Crystal	Space group	Case	Theory	Result
Ni10Zn8PbBi2	I4/mmm, tetragonal	-	r²SCAN	net magnetic moment 0.00 μB/atom
TbLuBr3	Pbam, orthorhombic	-	r²SCAN+rVV10	share of the equilibrium shape on its main form of face 71 %; flatness of the equilibrium shape 1.01; elongation of the equilibrium shape 5.33; formation energy of a 5 nm particle -1.620 eV per atom
Y2IrO6	P21/c, monoclinic	-	r²SCAN	shear modulus 40 GPa; Young's modulus 100 GPa
Zn3Sn2O7	Cmc21, orthorhombic	-	HSE06	theoretical band gap 2.99 eV
Nd2NiSn	Cmcm, orthorhombic	(101) slab, without spin polarization	GGA-PBEsol	surface energy 0.95 J/m2
CsNb3Ge5	P6/mmm, hexagonal	-	r²SCAN+rVV10	density 6.76 g/cm³; energy above competing phases 233 meV/atom; cohesive energy 4.77 eV/atom; states at Fermi level 0.34 per eV per atom
Mg2Zn9GaSe12	Pm, monoclinic	-	HSEsol	net magnetic moment 0.00 μB/atom
Ag15CuCd8Ge8Se32	P1, triclinic	-	HSEsol	formation energy -0.38 eV/atom
K2MgSiS4	P4/nbm	-	r²SCAN+rVV10	net magnetic moment 0.00 μB/atom
LiCu2SbS4	I-42m, tetragonal	(102) slab	r²SCAN+rVV10	surface energy 0.58 J/m2
BiNi2TaRe2O14	P3, trigonal	-	r²SCAN+U+rVV10	formation energy -1.71 eV/atom
RuIrSn8	C222, orthorhombic	-	r²SCAN	net magnetic moment 0.00 μB/atom
TaNbO5	Cc, monoclinic	(100) slab	r²SCAN+rVV10	surface energy 1.22 J/m2
Cu2V2O7	C2	(001) surface	r²SCAN+U+rVV10	surface energy 0.32 J/m2
NaTaB3	R-3m, rhombohedral	-	r²SCAN	density 6.77 g/cm³; energy above competing phases 52 meV/atom; cohesive energy 5.97 eV/atom; states at Fermi level 0.20 per eV per atom
HgBeS2	I-42d, tetragonal	-	r²SCAN	electrons' distance to the next band at their edge 0.85 eV; holes' least distance to the next band, among the states near their edge 0.11 eV; hole mass in the lightest direction 0.75 mₑ; hole mass in the heaviest direction 0.99 mₑ; distance from the holes' edge to the other spin's 0.00 eV; holes' distance to the next band at their edge 0.16 eV